Simulation summary

r2SCAN+rVV10 run on unsupported (011) nanosheet comprising 12 cationic layers of orthorhombic Pca21-Hf₀.₅Zr₀.₅O₂, polar axis c, Hf and Zr in alternate planes, with 1 × (OH⁻ added on the positive face and H⁺ added on the negative face) per 37 Å² cell (remark: not checked against measurements) finished: mean bond length of O bound to 2 cations (at the polarization's negative face) = 2.06 Å, mean Bader charge of O bound to 2 cations (at the polarization's negative face) = -1.31 e, mean bond length of O bound to 3 cations (at the polarization's negative face) = 2.12 Å, mean Bader charge of O bound to 3 cations (at the polarization's negative face) = -1.31 e, mean bond length of OH bound to 2 cations (at the polarization's negative face) = 2.21 Å, mean Bader charge of OH bound to 2 cations (at the polarization's negative face) = -0.72 e